Calculated properties

## shortite C3Ca2Na2O9, Cl_O (site 3 of 4), doped with 11.1% chlorine
DFT-r2SCAN results
total spin moment ms of the cell: 1 μB
largest local magnetic moment (spin contribution): 0.225 μB

## Al2Ga2N3P (Cmm2, #35), Zn_Al, on 1 of 8 sublattice sites
DFT-PBEsol results
unit-cell parameter a: 6.645 Å
lattice constant b: 6.688 Å
c: 4.678 Å
⟨d⟩ from the doped site to its 3 NNs: 2.064 Å
ΔV_atom/V_atom: 0.251 %